DFT results

PBEsol gives 2H-AlAuO2 a calculated lowest direct band-gap energy E_dir of 1.731 eV.
PET-OMat-S (machine-learned potential) gives Al3Au5 (Cmmm, No. 65) (remark: doubtful: it relaxed to a cell whose proportions differ from the given one's by over 8%) a cell volume per atom of 16.9 Å3/atom.
mBEEF predicts that Br5ClRb2Zr (I4mm, No. 107) has a formation energy per atom of -1.99 eV/atom.
Stillinger-Weber (force field) gives ordered ZnS0.5Te0.5 (P3m1, No. 156) ((11-20) plane strained biaxially by +1.2%) a strain energy per atom of 3.095 meV/atom and an average in-plane stress (σ_xx + σ_yy)/2 (tensile > 0) of 1.661 GPa.
HSE06 predicts that Au2CdS2SeSiTe (Cm, No. 8) has a highest phonon frequency at q = 0 for the cell used in the calculation of 477.6 1/cm and an Au2CdSiS3Te–Au2CdSiSe3Te mixing energy (Cm endmembers as reference) of 5.062 meV/atom.
HSE06 gives MgAgGaSe2S (P1) a calculated band-gap energy of 1.60 eV.
r2SCAN gives In2LiPt (Fm-3m, No. 225) a lattice parameter along the a axis of 6.543 angstrom, a density ρ of 10.23 g/cm³ and a mean nearest-neighbor separation of 2.833 angstrom.
PBEsol predicts that Ba2Mg2OP2 (P6_3/mmc, No. 194) (remark: without LO-TO splitting) has a top zone-centre optical mode of 540 1/cm.
r2SCAN predicts that ScZn3InO6 (R3m) (at 8 GPa) has a total (electronic + ionic) dielectric constant of 11.1.
MGGAC predicts that sodium metaantimonite (NaSbO2) (C2/c, No. 15) has a directionally averaged hole effective mass (harmonic mean) of 0.977 m₀.
vdW-DF3-opt2 gives C7Si4Ti3 (R3m, No. 160) a formation energy per atom of -0.18 eV/atom.
PBEsol predicts that Ag3AsSe4 (P-43m, No. 215) (remark: without LO-TO splitting) has a top zone-centre optical mode of 219 1/cm.
r2SCAN gives Au2Mg3Pt (P4/mmm, No. 123) a formation energy per atom of -0.70 eV/atom.
PBEsol predicts that Al3GaN3P (Amm2, No. 38) (remark: without LO-TO splitting) has a top zone-centre optical mode of 595 1/cm.
PBEsol predicts that Cd2SnSiAs4 (I-4) has a lowest zone-center optical phonon frequency (negative if imaginary) of 41.91 1/cm, an average κ_L at 300 K of 5.833 W m-1 K-1, a phonon thermal conductivity perpendicular to the c-axis at 300 K of 6.128 W m-1 K-1, a c-axis lattice thermal conductivity at 300 K of 5.243 W m-1 K-1 and a κ_l,avg (300 K, no isotope scattering) of 5.910 W m-1 K-1.
HSE06 predicts that Be2Mg2STe3 (P-4m2) (remark: without LO-TO splitting) has a top zone-centre optical mode of 491 1/cm.
HSE06 predicts that AgZr6Al (P4/mmm) has an elastic stiffness coefficient c33 of 147.2 GPa, an elastic stiffness coefficient c44 of 50.17 GPa, a VRH Poisson's ratio of 0.312, a polycrystalline longitudinal sound velocity of 4.868 km/s, a transverse sound velocity v_t of the polycrystalline aggregate of 2.542 km/s and a θ_D^el of 306.4 K.
r2SCAN gives zinc metaborate (ZnB2O4) (C2/c, No. 15) (remark: without LO-TO splitting) a top zone-centre optical mode of 1135 1/cm.
PBEsol predicts that AlCd2CuSe4 (I-42m, No. 121) has a cell volume per atom of 24.5 Å3/atom.
r2SCAN gives HfNTa2 (P4/nmm, No. 129) (remark: without LO-TO splitting) a top zone-centre optical mode of 555 1/cm.
r2SCAN gives KRb3S4Tl4 (P3m1, No. 156) a formation energy per atom of -0.86 eV/atom.
LDA gives Mg4OSe3 (P-43m, No. 215) a cell volume per atom of 20.9 Å3/atom.
r2SCAN predicts that Ba2O6TaTi (P4/mmm, No. 123) has a cell volume per atom of 13.3 Å3/atom.
r2SCAN gives Cs4KCuO2Se (P4/mmm) a cell volume per atom of 34.4 Å3/atom.